Calculated properties

* monoclinic Ga2Sn2O7 [C2/c], (111) face: r²SCAN γ_surf 1.16 J/m^2